Computed values

Q: What does DFT (r2SCAN) give for VCoNi2 [P4/mmm, #123]?
A: The spin stiffness D is 6850 meV Å² and the exchange constant A is 7.0 pJ/m.